Compound & Space group & Functional & Remark & Result \\
\hline
BaHAsO$_{4}$·H$_{2}$O & Pbca & r2SCAN + spin-orbit coupling & - & spin splitting of the valence band 0.00 meV; VB spin-splitting coefficient α 0.00 eV Å; spin-orbit-induced spin splitting in the conduction band 0.00 meV; conduction-band spin-splitting coefficient α 0.00 eV Å \\
MgNb$_{2}$Co$_{2}$ & P4/mbm & DFT-r2SCAN & - & Nb-4d N(E$_{F}$) per eV per Nb atom 0.52; Co-3d N(E$_{F}$) per eV per Co atom 0.42 \\
Ag$_{4}$Au$_{4}$In & I4/mmm & DFT-r2SCAN & - & average volume per atom 18 Å³ per atom \\
Cd$_{2}$PbSb$_{2}$ & P$\bar{3}$m1 & r2SCAN+rVV10 & - & electron effective mass m* 0.13 mₑ \\
CsRb$_{2}$K$_{2}$ReO$_{6}$ & C2/m & DFT-r2SCAN & - & calculated lowest direct bandgap 2.77 eV; calculated band gap with SOC 2.64 eV \\
Y$_{6}$As$_{5}$Te & C2/m & r2SCAN+rVV10 & - & density of states at the Fermi energy including spin-orbit interaction 0.17 per eV per atom \\
CsKSiTe$_{2}$Se & C2/m & r2SCAN+rVV10 & - & mean Bader basin volume V$_{Bader}$ of Cs 41.1 Å³; mean Bader basin volume V$_{Bader}$ of K 23.8 Å³; mean Bader basin volume V$_{Bader}$ of Si 13.7 Å³; mean Bader basin volume V$_{Bader}$ of Te 51.7 Å³; mean Bader basin volume V$_{Bader}$ of Se 48.0 Å³ \\
L12 HfPt$_{3}$ & Pm$\bar{3}$m & DFT-r2SCAN & - & L* 79; CIELAB a* 8; CIELAB yellow-blue coordinate b* -2; CIELAB chroma C* 9 \\
Ti$_{2}$FeCo & P4/mmm & DFT-r2SCAN & - & Ti-3d N(E$_{F}$) per eV per Ti atom 0.40; Fe-3d N(E$_{F}$) per eV per Fe atom 0.36; Co-3d N(E$_{F}$) per eV per Co atom 0.18 \\
pašavaite (Pd$_{3}$Pb$_{2}$Te$_{2}$) & - & DFT-r2SCAN & - & V$_{zz}$(Te) 6.07 ×10²¹ V/m²; η$_{Q}$(Te) 0.77 \\
Rb$_{2}$PbBr$_{6}$ & Fm$\bar{3}$m & DFT-HSE06 & - & calculated bandgap 1.0 eV \\
Ca2MnGaSe5 & Cmc21 & DFT-r2SCAN & - & saturation magnetization 0.22 T; spin polarization P at the Fermi energy 100 % \\
Pd$_{2}$PtAg$_{9}$ & P4/mmm & DFT-r2SCAN & - & nearest-neighbour spacing d(Ag–Ag) 2.86 Å; shortest Pd–Ag bond length 2.86 Å; shortest Pt–Ag bond length 2.86 Å \\
MnO$_{2}$ & R$\bar{3}$m & r2SCAN+U+rVV10 & - & electron effective mass m* 0.97 mₑ \\
ScTiCu$_{4}$ZnAl & P4/mmm & DFT-r2SCAN & - & unscreened Drude ħω_p 4.16 eV; lowest plasmon energy ħω_pl 14.75 eV; localized surface plasmon resonance quality factor −ε$_{1}$/ε$_{2}$ at 633 nm 0.14; solar absorptance α$_{s}$ (opaque) 46 %; visible light transmission (VLT) through a 10 nm film 39 %; hyperbolic bandwidth 0.00 eV \\
VNiRhGa & F$\bar{4}$3m & r2SCAN + spin-orbit coupling & - & magnetic polarization J (spin only) 0.53 T \\
Tl$_{3}$La$_{2}$TbS$_{6}$ & C2/m & DFT-HSE06 & 4f levels left out & calculated lowest direct bandgap 2.73 eV; calculated band gap with SOC 2.32 eV; calculated SOC-corrected minimum direct gap 2.65 eV \\
Rb$_{2}$(SH)I & P2$_{1}$/m & r2SCAN+rVV10 & - & m$_{e}$* (12° from [10$\bar{1}$]) 0.36 mₑ; electron effective mass along the b axis 0.37 mₑ; m$_{e}$* (5° from [101]) 0.38 mₑ \\
Sr(PF$_{6}$)F & P$\bar{1}$ & DFT-r2SCAN & - & bulk modulus 34 GPa \\
RbLiMoCl$_{6}$ & C2 & r2SCAN+U+rVV10 & - & conduction-band density-of-states effective mass 9.7 mₑ; effective density of states in the conduction band at 300 K 7.5e+20 per cm³; separation between the lowest conduction band and the next one of the same spin 2.20 eV; energy offset to the CBM of the other spin channel 1.18 eV; hole effective mass m$_{p}$* 5.2 mₑ; valence band DOS mass 3.0 mₑ \\
Hf$_{3}$ZrC$_{2}$Se$_{2}$ & P3m1 & DFT-r2SCAN & - & density of states at the Fermi energy including spin-orbit interaction 0.16 per eV per atom \\
MgRhF$_{6}$ & P312 & DFT-r2SCAN & - & E above hull 15 meV per atom; atomization energy per atom 4.05 eV per atom; density 4.31 g/cc \\
La$_{4}$BiAs$_{2}$P & P2/m & r2SCAN+rVV10 & - & stiffness coefficient c$_{44}$ 55.1 GPa; stiffness coefficient c$_{55}$ 54.9 GPa; stiffness coefficient c$_{66}$ 41.2 GPa; stiffness coefficient c$_{15}$ -18.0 GPa; stiffness coefficient c$_{25}$ 17.9 GPa; stiffness coefficient c$_{35}$ 0.4 GPa \\
MgAgAuIn & F$\bar{4}$3m & DFT-r2SCAN & - & bulk modulus 91 GPa \\
Zr$_{2}$Ir$_{5}$Al & Pbam & DFT-r2SCAN & - & Zr 4d orbital occupancy per atom 3.0; Zr 4d-band center vs. E$_{F}$ (occupied states) -3.53 eV; Ir 5d orbital occupancy per atom 8.0; Ir 5d-band center vs. E$_{F}$ (occupied states) -3.10 eV; Al 3p orbital occupancy per atom 2.3; Al 3p-band center vs. E$_{F}$ (occupied states) -3.87 eV \\
Ba$_{2}$Pd$_{6}$InSb & R$\bar{3}$m & DFT-r2SCAN & - & imaginary part of the interband dielectric function at 3 eV 8.0; imaginary part of the interband dielectric function at 5 eV 4.5 \\
Mg$_{2}$Ni$_{3}$Si$_{2}$ & Pmma & DFT-r2SCAN & - & worst-axis ρ$_{0λ}$ 27.2 ×10⁻¹⁶ Ω m² \\
Ba2Ga7Sn & P-4m2 & DFT-r2SCAN & - & nearest-neighbour spacing d(Ga–Ga) 2.58 Å; shortest Ga–Sn bond length 2.77 Å; shortest Ba–Ga bond length 3.48 Å \\
Ba$_{2}$Ta$_{2}$O$_{7}$ & Imma & DFT-r2SCAN & - & G 88.1 GPa; E-modulus 222 GPa; Poisson's ratio (μ) 0.26; density 7.62 g/cc; bulk modulus B 155 GPa; Ranganathan–Ostoja-Starzewski anisotropy index 0.20 \\
Ca$_{2}$Au$_{9}$Zn$_{3}$ & C222 & DFT-r2SCAN & - & shortest Au–Zn bond length 2.65 Å; nearest-neighbour spacing d(Zn–Zn) 2.65 Å; nearest-neighbour spacing d(Au–Au) 2.78 Å; shortest Ca–Au bond length 2.96 Å \\
TaPd$_{2}$Au$_{2}$ & C2/m & DFT-r2SCAN & - & stiffness coefficient c$_{46}$ -2.3 GPa \\
K$_{2}$PtF$_{6}$ & P$\bar{3}$m1 & DFT-r2SCAN & - & electronic band gap at the r2SCAN level without SOC 3.17 eV \\